Within r2SCAN+U, orthorhombic Ca2Ni2O5 (No. 55) is found to have a logarithmic derivative of the magnetic moment with respect to volume of 1.54 and an inverse volume compressibility of 121 GPa. trigonal ZrTi3Zn8 (No. 156) was studied in r2SCAN, where its formation energy equals -0.31 eV per atom.